DFT results

When an O atom (bonded to 2 In, 1 Ga and 1 Zn at 1.93 to 2.26 Å) in amorphous InGaZnO4 of low density (4.75 g/cm³) (defect-free, quenched sample 7) is calculated with HSE06 on r2SCAN geometries (remark: such values missed their lab check; a learned potential made the glass), the nuclear quadrupole coupling constant C_Q of ¹⁷O is 2.45 MHz.

We ran r²SCAN on Zn at the (10-13)[1-210] symmetric tilt grain boundary in hcp Ru (substituting for Ru, 1.5 solute atoms per nm²) and found that its shortest Zn-Ru contact is 2.52 Å, its q_Bader(Zn solute) is 0.28 e and its expansion normal to the boundary relative to the clean boundary is 0.00 Å.

When aniline adsorbed on (2×1)-reconstructed Si(100) with each dimer capped by one NH2 and one H (NH2 groups all on the same side of the row) (1.18 nm² cell) is calculated with optB88-vdW//r2SCAN+rVV10 (remark: not checked against measurements), the adsorption energy for molecular (undissociated) adsorption, negative if favorable is -0.76 eV.

We ran r²SCAN on the inversion boundary (IDB* model) with (11-20) boundary plane in zinc oxide (P63mc) (repeated every 29 Å) (remark: not checked against measurements; a shift away from the gap comes only from the repetition) and found that its computed bandgap narrowing is 0.005 eV, its valence band maximum relative to that of the perfect crystal is 0.019 eV and its conduction-band-edge shift with respect to the defect-free crystal, ΔE_CBM is 0.014 eV.

We ran r2SCAN on r2SCAN+rVV10 geometries on a surface Al atom (bonded to 3 N, and to O of the adsorbate; 0.1 Å above the adsorbate-free surface's top heavy atom) beside reacted iPrOH (split into C3H7O (on Al) and H (on N)) on bare AlN(10-10) surface (coverage 1.08 per nm²) (remark: other products may be lower) and found that its ground-state Bader charge of Al is 2.43 e and its atoms-in-molecules (AIM) charge on Al with the core vacancy present and its charge counted is 2.78 e.

When V_Si–O_C in 4H-silicon carbide (4H polytype, charge -1, spin 1/2, on the hexagonal site of C and the quasi-cubic site of Si, about C1 symmetry, nucleus: C with 4 Si at 1.88 to 1.90 Å, 2.92 Å from the atom with the most spin) is calculated with r2SCAN on HSE06 geometries (remark: in a test radical the isotropic part was over 25% off the all-electron value), the isotropic ¹³C hyperfine coupling constant is 21.9 MHz and the dipolar part of the ¹³C hyperfine interaction, (A∥ − A_iso)/2 is 4.14 MHz.

When the reaction In* + Htfac(g) → In(tfac)* + H* (on O) (tfac = trifluoroacetylacetonate) at a top In atom (originally bonded to 5 O) on (111)-oriented bixbyite In2O3 with a clean surface (1.78 nm² cell) is calculated with RPBE//r2SCAN+rVV10 (remark: not checked against measurements; a state may be metastable), the reaction energy of ligand uptake is -0.10 eV.

We ran r²SCAN on calcium-doped wurtzite ZnO (8.33% of cation sites) ((0001) film at +1% biaxial strain, one quasi-random Zn44Ca4O48 cell) (remark: not checked against measurements) and found that its static k value perpendicular to the c-axis at fixed strain is 8.83 and its ε∥(0) for E ∥ c at fixed strain is 10.15.

We ran RPBE-D3(0) on r2SCAN+rVV10 geometries on one Cl2 molecule on unsupported monolayer h-BN containing a four-vacancy cluster (one N site and its three first neighbors) with substitutional O at its 6 edge sites (remark: r2SCAN+rVV10 missed its lab check on the few such cases measured; partly strain, at r2SCAN+rVV10's lattice constant) and found that its ΔE (free gas → permeation TS) is 1.90 eV, its energy barrier Eb for crossing the membrane from the physisorption well is 2.11 eV and its energy barrier from the in-pore well to the highest point of the permeation path is 0.27 eV.

When a substrate-free HfO2 film with a thickness of 5 cation layers, cut parallel to the (111) plane of the polar Pca21 crystal (polar axis c, with 4 HF taken up on each face per 45 Å² cell) is calculated with r2SCAN+rVV10 (remark: not checked against measurements; some molecules are loosely bound and turn easily; sensitive to the arrangement of H), the E_vac(P+ face) − E_vac(P− face) is -2.63 eV and the Δ(E_vac − E_VBM) relative to the bare film (bulk VBM, mean of the two faces) is 0.33 eV.

We ran scalar-relativistic r2SCAN on an isolated pair of neutral Mn and Ga atoms (lowest electronic state found) and found that its HOMO energy at 2 Å is -4.07 eV and its HOMO energy at 2.2 Å is -4.15 eV.

When Pca2₁ ZrO2 with 3.12% Sr on cation sites, compensated by vacancies on 1.56% of O sites ((111) film at 0% biaxial strain, one quasi-random Zr31SrO63 cell, uniform polarization reversal with oxygen crossing the cation planes, through Pbcm) is calculated with r2SCAN+rVV10 (remark: not checked against measurements), the activation barrier for ferroelectric switching is 129.5 meV per formula unit, the energy offset of the reversed-polarization state from the starting state, without dopant migration is -0.1 meV per formula unit, the spontaneous polarization Ps (half the switched charge along c) is 64.5 μC/cm2 and the spontaneous polarization along the film normal is 37.6 μC/cm2.

When the point defect Cr_Al in CsCl-type nickel monoaluminide is calculated with r²SCAN (remark: not checked against measurements), the V_rel is 1.4 Å^3, the site-projected magnetic moment at the solute, μ_solute is 3.0 μ_B, the defect-induced change in total magnetic moment is 3.8 μ_B, the rate of change of formation energy with (001) in-plane biaxial tensile strain is -11 meV/% and the dE_f/dε (uniaxial stress ∥ [100], tensile ε > 0) is -3 meV/%.

When ZrO2:N in the monoclinic P21/c phase, N on 3.12% of the anion sublattice, compensating V_O on 1.56% of sites (stress-free, Zr32O61N2 cell) is calculated with r2SCAN+rVV10, the average clamped static dielectric constant is 19.7, the smallest principal static relative permittivity, strain-clamped is 16.6, the intermediate principal static dielectric constant (strain-clamped) is 20.8 and the largest eigenvalue of the static dielectric tensor at fixed strain is 21.8.

We ran r²SCAN on Cl on O's site in amorphous In-Ga-Zn oxide (In:Ga:Zn = 1:1:4) (charge +1, as a chloride ion, with Cl bonded to Zn at 2.32 Å, Zn at 2.44 Å, In at 2.69 Å, In at 2.93 Å) (remark: a learned potential made the glass) and found that its highest local vibrational mode frequency of the defect (harmonic, frozen host) is 261 cm⁻¹ and its Bader charge of that Cl is -0.64 e.

When monoclinic (P21/c) ZrO2 with Ta on 6.25% of the cation sites and N on 3.12% of the anion sites (stress-free, one quasi-random Zr30Ta2O62N2 cell) is calculated with r2SCAN+rVV10, the effective number of nearest neighbors of N is 3.6 and the mean bond length at N sites is 2.126 Å.

When ZrO2 in the tetragonal P42/nmc structure with Ga replacing 6.25% of the cations, charge-balanced by vacancies on 1.56% of the O sites (stress-free, one quasi-random Zr30Ga2O63 cell) is calculated with HSE06 on r2SCAN+rVV10 geometries (remark: not checked against measurements), the computed electronic band gap (counting any defect levels) is 5.53 eV.

When the reaction TiCl4 → TiCl3* + Cl* at a full inhibitor layer of acetic acid (bound by AcOH → C2H3O2* + ½ H2; 5.6 per nm²), less one molecule per cell, on bare TiN(100) (1.78 nm² cell, gas at 10 Pa) is calculated with transition-state theory on optB88-vdW//r2SCAN+rVV10 (remark: not checked against measurements; from a constrained structure, not a true saddle; with estimated vibrations), the Arrhenius activation energy at 250 °C, relative to the adsorbed state is 0.56 eV, the log k (base 10, k in s⁻¹) for the surface reaction from the adsorbed state at 250 °C is 7.7, the log10(k_rev/s⁻¹) at 250 °C is 11.3 and the log10 of the forward turnover frequency in s⁻¹ at 250 °C, neglecting the reverse reaction is 4.2.

When m-ZrO2 (space group P21/c) with substitutional Y at 6.25% and Ge at 3.12% of cation sites plus charge-compensating vacancies at 1.56% of O sites (stress-free, one quasi-random Zr29Y2GeO63 cell) is calculated with r2SCAN+rVV10 (remark: not checked against measurements), the min(apc, bpc, cpc) is 5.162 Å, the intermediate-length cell edge in the pseudocubic setting is 5.229 Å and the longest cell edge in the pseudocubic setting is 5.317 Å.

We ran optB88-vdW//r2SCAN+rVV10 on the reaction [C11H19O2]* + HfCp(NMe2)3 → NMe2* + [C11H19O2]Hf(C5H5)(NMe2)2* (HfCp(NMe2)3 = (cyclopentadienyl)tris(dimethylamido)hafnium) at a full inhibitor layer of 2,2,6,6-tetramethyl-3,5-heptanedione (enol) (bound by Hthd → C11H19O2* + ½ H2; 1.3 per nm²) on clean (111) facet of Cu (1.48 nm² cell) (remark: not checked against measurements; from a constrained structure, not a true saddle; the top may be a constrained point on the way into the layer) and found that its energy of the transition state with respect to the separated reactants is 0.43 eV and its transition-state energy relative to the adsorbed state is 1.67 eV.

When H2_ads → 2 H_ads on MoSi2(112) (tetragonal, Si-terminated, H precoverage 9.7 nm⁻²) (1.24 nm² cell) is calculated with optB88-vdW//rev-vdW-DF2 (remark: not checked against measurements; the surface itself rearranges), the reaction energy at infinite separation of the adsorbed species is 0.15 eV.

We ran HSE on the point defect Cr_Si in alpha-quartz silica (P3221) (charge 0, spin 1, about C2 symmetry, nucleus: Si with 4 O at 1.61 to 1.62 Å, 3.13 Å from the atom with the most spin, mean of 2 alike, the higher in isotropic coupling's size of 2 such) (remark: the isotropic part lacks core polarization) and found that its A_iso(²⁹Si) is -4.83 MHz and its silicon-29 dipolar hyperfine coupling constant (A∥ − A_iso)/2 is -0.80 MHz.

We ran GGA-PBEsol on the open step along [11-2] on the (111) surface of Rh (Fm-3m) (unreconstructed, one layer high, from the vicinal (354) surface with terraces 10.7 Å wide, for the Rh atom with 10 neighbours within 3.20 Å) and found that its z − z_bulk (z along the outward normal of the vicinal surface) is 0.03 Å, its mean signed deviation of bond lengths from their bulk values is -0.2 % and its centre of the occupied d band (εd − EF) is -2.71 eV.

When a Ga atom (with a share of the trapped electrons; neighbours O at 1.90, 1.92 and 1.93 Å; nearest metal Ga at 2.57 Å; 1.55 Å from the defect) at an O vacancy (charge 0; the missing O was bonded to 2 Ga and 1 Zn; nearest metals Ga at 1.5 Å, Ga at 1.8 Å, Zn at 2.7 Å, Ga at 3.4 Å and Zn at 3.5 Å) in amorphous In-Ga-Zn oxide (In:Ga:Zn = 1:3:2) is calculated with HSE06 ΔSCF on r2SCAN geometries (remark: not checked against measurements; a learned potential made the glass), the Ga 2p chemical shift in binding energy, referenced to the average of all Ga sites in the defect-free film is -0.30 eV.